First-principles data

one Mo atom on free-standing monolayer 1H-MoS2 with Re in place of one Mo, at the transition state for passing through
functional: r2SCAN+rVV10
shortest Mo-Re distance: 2.48 Å
E_def(sheet): 7.57 eV